Computed values

a shorted capacitor of polar (Pca21) Hf0.5Zr0.5O2 (001) between Mo(110) electrodes, 8 cation planes thick, ordered alloy, bcc Mo strained to fit the film, abrupt single-domain model, polarization counted from cubic fluorite, with 1/2 O added for each outermost cation at its top interface by RPBE on r2SCAN+rVV10 geometries (remark: not checked against measurements; such voltages were far off in lab checks, mostly with the wrong sign) => built-in voltage (top electron barrier minus bottom, at zero displacement field) -0.03 V